DFT results

Bi₂O₆PdZr (#5), missing O atom, 4c site (0.09, 0.2, 0.3), most favorable growth conditions for this defect | r²SCAN with HSE06 band edges (remark: further charges may be stable) | defect formation energy E^f for a mid-gap Fermi level 1.45 eV
ordered In₀.₅Al₀.₅P (#122), vanadium on the In site, at the chemical potential limit most favorable to the defect | r²SCAN with HSE06 band edges | defect formation energy E^f for a mid-gap Fermi level 1.48 eV